First-principles data

Calculations on AuGaTe2 (space group I-42d) with PET-OMat-S+D3(BJ) (machine-learned potential) yield a lowest zone-centre optic mode frequency (negative when imaginary) of 17.72 cm⁻¹.

With MS-B86bl, we obtain for Pb5Si2C (space group Cmm2) an average volume per atom of 27.0 Å3/atom.

Calculations on LiLaNBr (space group R3m) with HSE06 yield an electron effective mass m* of 0.39 m_e.

Calculations on CsKRb2Ag4Te4 (space group I4mm) with r2SCAN yield a lowest zone-centre optic mode frequency (negative when imaginary) of 30.94 cm⁻¹.